First-principles data

We ran PBEsol on ordered Sr0.5Ca0.5Ga (Amm2) and found that its lowest optical phonon at the zone centre (negative if imaginary) is 100.8 cm⁻¹.

When ordered HgMnS1.5Te0.5 (Pm) is calculated with PBEsol, the magnetic moment is 0.0 μB per atom.

We ran optB88-vdW on zirconium niobium nitride (ZrNbN2) (P4/mmm) (+3.38% [110]/[001] shear strain) (remark: without LO-TO splitting) and found that its highest zone-center phonon is 501 cm⁻¹.

When lead bismuth oxide (Pb4Bi2O) (I4/mmm) is calculated with TASK, the density of states within about 0.2 eV of the Fermi level is 0.119 states/eV per atom.

We ran r2SCAN on palladium diantimonide (Pnnm) (uniaxial [010] strain of -2.4%) (remark: without LO-TO splitting) and found that its highest zone-center phonon is 212 cm⁻¹.

We ran HISS on Sr2TiGeO6 (Fm-3m) and found that its theoretical band gap is 5.3 eV.

When Zr2TiCu (P4/mmm) is calculated with WC+SOC, the density of states within about 0.2 eV of the Fermi level is 0.828 states/eV per atom and the mean Fermi velocity is 2.904 10⁵ m/s.

When indium gallium nitride (In5Ga2N7) (I-4m2) is calculated with PET-OMAD-S (machine-learned potential), the bulk modulus is 142 GPa.

We ran r2SCAN+D3(BJ)-ATM+SOC on intermetallic TaPt (Pmma) (remark: doubtful: the average over energy may be far from the value at the Fermi level itself, and can even change the other way) and found that its density of states within about 0.2 eV of the Fermi level is 0.753 states/eV per atom.

We ran PBEsol on titanium dioxide (Ibam) and found that its static dielectric constant is 8. When TiO2 (phase not stated) is measured, the static permittivity is 100 (same at 1 MHz).

When ordered AlP0.25As0.5Sb0.25 (R3m) (uniaxial [0001] strain of +2%) is calculated with SOGGA, the energy relative to the unstrained cell is 3.398 meV/atom and the uniaxial stress, positive in tension is 2.360 GPa.

When cesium palladium selenide (Cs2PdSe2) (Immm) (at the lattice parameters of Cs2PdS2) is calculated with HSE06, the mean distance to the nearest neighbour is 2.881 Å and the mean distance from the Se site to its 2 nearest neighbours is 2.461 Å.

We ran PBEsol on In2GaAs3 (P3m1) and found that its formation energy is -0.2 eV per atom.

We ran HSE06 on zirconium molybdenum silicide (Zr2MoSi6) (C222) and found that its density of states within about 0.2 eV of the Fermi level is 0.203 states/eV per atom.

We ran revTPSS on Y6SbAs3Se2 (C2) and found that its density of states within about 0.4 eV of the Fermi level is 0.290 states/eV per atom.

We ran r2SCAN on niobium vanadium phosphide (NbVP) (P-62m) and found that its density of states within about 0.2 eV of the Fermi level is 0.491 states/eV per atom.

When tantalum titanium silicide (TaTiSi) (Fmmm) (at the lattice parameters of HfTiSi) is calculated with HSE06, the theoretical band gap is 0.0 eV.

When MgIrCuGa (F-43m) is calculated with HSE06, the theoretical band gap is 0.0 eV.

When intermetallic MgTa2Ti (P4/mmm) is calculated with HSE06, the theoretical band gap is 0.0 eV.

We ran PBEsol on ordered Cs0.5Rb0.5Au (P4/mmm) (remark: without LO-TO splitting) and found that its highest zone-center phonon is 89 cm⁻¹.

We ran TM on tantalum zirconium vanadium nitride (Ta2ZrV2N5) (P3m1) and found that its volume is 10 Å³ per atom.

We ran PET-OMat-S (machine-learned potential) on SrMgAuSiGe (C222_1) and found that its formation energy is -0.5 eV per atom.

We ran PBEsol on Na2In3Br2Cl3 (Cm) and found that its volume is 29 Å³ per atom.

When hafnium tantalum boride (HfTaB4) (Immm) is calculated with rev-vdW-DF2, the formation energy is -0.9 eV per atom.